Simulation summary

We ran DFT (LDA) on SiCl$_2$F$_3$I (space group Cmce) (remark: doubtful: it relaxed to a cell whose proportions differ from the given one's by over 8%) and found that its enthalpy of formation is -2.01 eV per atom.